Simulation summary

fivefold site of GaF3(01-12), reaction Ga(CO)* + CO(g) → Ga(CO)2* at a top Ga atom (originally bonded to 5 F), surface unit cell of 2.01 nm² / ωB97M-V//r2SCAN+rVV10 (remark: not checked against measurements; a state may be metastable) / energy of reaction for ligand uptake 1.65 eV
CuBr(110), reaction Cu* + Br* + Hacac(g) → Cu(acac)* + HBr(g) at a top Cu atom (originally bonded to 3 Br), surface unit cell of 1.78 nm² / r2SCAN+rVV10 (remark: not checked against measurements; the whole slab distorted, so it may not be the real surface) / energy of reaction for ligand uptake 0.88 eV